| compound | symmetry | system | method | remark | result |
|---|---|---|---|---|---|
| Rb2PdSe2 | Immm | Se vacancy | the study of a defect (r2SCAN+rVV10, against HSE06's band edges) | - | defect's formation energy in mid-gap, under the growth that favours it 1.44 eV |
| MgZr₅N₆ | C2/m, No. 12 | (10-1) surface | r2SCAN | - | surface energy 1.53 J/m² |
| CsGaO2 | Fd-3m | - | r2SCAN | - | volume 18.6 Å³ per atom |
| LaAu₄Cd₂ | I4/mmm, No. 139 | - | r2SCAN | - | theoretical band gap 0.00 eV |
| LiCaSb | Pnma, No. 62 | - | r2SCAN | - | theoretical band gap 1.01 eV |
| Na₂BaHgSb₂ | Pmc2₁, No. 26 | - | HSE06 | - | theoretical least direct gap 0.10 eV; theoretical band gap with spin-orbit coupling 0.00 eV |
| ErPtSn | P-62m | neutral Sn vacancy | r2SCAN | 4f moments left out | change of the net moment by a vacancy 0.00 μB |
| tetradymite-type Bi2Te2Se | R-3m | - | the RPA on parting layers (on PBEsol's orbitals, with r2SCAN+D4's spacing and relaxation) | - | exfoliation energy by the RPA 17.9 meV/Å² |